Simulation summary

Within r2SCAN, Dy1 Pt1 Si1 (space group Pnma) is found to have a plasma energy of 4.2 eV, a root mean square Fermi speed of 0.55 ×10⁶ m/s, a coupling weighted logarithmic mean phonon energy of 13 meV, a coupling weighted root mean square phonon energy of 17 meV, a lambda times mean square phonon energy of 150 meV² and a phonon energy below which half of lambda lies of 12 meV.

Within r2SCAN, TiTa3C4 (space group Pm-3m) is found to have a plasma energy of 7.3 eV, a root mean square Fermi speed of 0.87 ×10⁶ m/s, a coupling weighted logarithmic mean phonon energy of 26 meV, a coupling weighted root mean square phonon energy of 42 meV, a lambda times mean square phonon energy of 1100 meV² and a phonon energy below which half of lambda lies of 19 meV.